- InGaZnO4 in a low-density amorphous state at 5.53 g/cm³, Zn atom (bonded to 4 O; 3.56 Å from the defect) at interstitial H (charge +1; as a hydroxyl; nearest metals In at 2.6 Å, Zn at 2.7 Å, In at 2.8 Å, Ga at 3.0 Å and In at 3.1 Å): HSE06 on r2SCAN geometries (remark: such values missed their lab check; a learned potential made the glass) QCC C_Q for Zn-67 -28.7 MHz